Simulation summary

MoOCl3 (P21/c) by r²SCAN+rVV10 -> volume 22.8 Å³ per atom
CuGeBr3 (R-3c, no. 167) by vdW-DF-cx -> volume 26.6 Å³ per atom
thorium germanate (I41/a, no. 88) by r²SCAN+rVV10 -> formation energy -3.08 eV per atom
EuPdAs (P63/mmc) by DFT (PBE) -> net magnetic moment 2.19 μB per atom
lithium magnesium germanate (Pc, no. 7) by DFT (r2SCAN) -> electronic permittivity 2.79, lowest optical vibration at Γ 139 cm⁻¹, highest vibration at Γ, with the longitudinal shift 837 cm⁻¹
Ni3Fe3Ge2 (P-4m2, no. 115) by DFT (r2SCAN) -> largest atomic moment 2.99 μB, magnetisation 1.14 T, size of the spin polarisation at Fermi level 31 %, lead of parallel spins over the best other order 16.9 meV per magnetic atom
lithium aluminum disulfide (I-42d, no. 122) by G0W0@r²SCAN, before the exciton -> calculated band gap by G0W0, before the exciton 5.55 eV
BeRhDy (P63/mmc, no. 194) by DFT (PBE) (remark: 4f moments left out) -> net magnetic moment 0.00 μB per atom